First-principles data

H2N–Si(O)–Si(NH)–OH dimers at +0.5% strain by VASP (PBE, initial state) -> Si 2p shift of the left atom 0.43 eV, Si 2p shift of the right atom 0.34 eV
Si–O–Si(O) dimer capped with H2N (left) and OH (right) at −1% applied strain by r2SCAN ΔSCF with a full core hole -> Si 2p shift of the left atom 1.36 eV, Si 2p shift of the right atom 2.15 eV
−1% strained HO-Si-CH2-Si-H dimer structure by Quantum ESPRESSO (PBE, equivalent core) -> Si 2p shift of the left atom 1.15 eV, Si 2p shift of the right atom 0.70 eV
−0.5%-strained surface with H2N–Si(O)(O)–Si–PH2 dimers by Quantum ESPRESSO (PBE, equivalent core) -> Si 2p shift of the left atom 2.70 eV, Si 2p shift of the right atom 0.44 eV
Si(NH)–Si dimer terminated by H3C (left) and H (right) at a strain of +1.5% by Quantum ESPRESSO (PBE, equivalent core) -> Si 2p shift of the left atom 0.50 eV, Si 2p shift of the right atom 0.03 eV
Si–O–Si(O)(O) dimer capped with H2N (left) and CH3 (right) at +1.5% applied strain by VASP (PBE, initial state) -> Si 2p shift of the left atom 0.60 eV, Si 2p shift of the right atom 1.30 eV
Si–NH–Si(O) dimer functionalized with HO– (left) and –OCH3 (right) at +2% applied strain by VASP (PBE, half hole) -> Si 2p shift of the left atom 1.42 eV, Si 2p shift of the right atom 1.80 eV
H3C–Si–O–Si–OH dimers at −2% strain by r2SCAN ΔSCF with a full core hole -> Si 2p shift of the left atom 1.17 eV, Si 2p shift of the right atom 1.52 eV
Si–NH–Si(O) dimer functionalized with HO– (left) and –CH3 (right) at +0.5% applied strain by VASP (PBE, half hole) -> Si 2p shift of the left atom 1.25 eV, Si 2p shift of the right atom 1.34 eV
H2N–Si(NH)–Si–SH dimers at +1% strain by Quantum ESPRESSO (PBE, equivalent core) -> Si 2p shift of the left atom 0.75 eV, Si 2p shift of the right atom 0.43 eV
H2N–Si(NH)–CH2–Si–F dimers at +0.5% strain by r2SCAN ΔSCF with a full core hole -> Si 2p shift of the left atom 1.12 eV, Si 2p shift of the right atom 1.46 eV
H2N–Si(NH)–O–Si–F surface dimer under +0.5% strain by Quantum ESPRESSO (PBE, equivalent core) -> Si 2p shift of the left atom 1.76 eV, Si 2p shift of the right atom 2.13 eV